DFT results

| Compound | Symmetry | Method | Result |
|---|---|---|---|
| Ta2Fe4ZnSi | P4/mmm | r2SCAN+rVV10 | volume per atom 12.2 Å³ per atom |
| calcium metaborate | P2₁/c | r2SCAN | rigidity modulus 107 GPa; Young's modulus E 265 GPa |
| Zn₆Mn₅Ge₂SiN₁₄ | P1 | r2SCAN | density 5.50 g/cc; E_hull (compound itself excluded from the hull) 91 meV per atom; cohesive energy (E_coh) 4.09 eV per atom; density of states at the Fermi level 0.23 per eV per atom |
| Lu₂Sc₄SiS₅ | Cm | r2SCAN | rigidity modulus 61 GPa; Young's modulus E 151 GPa |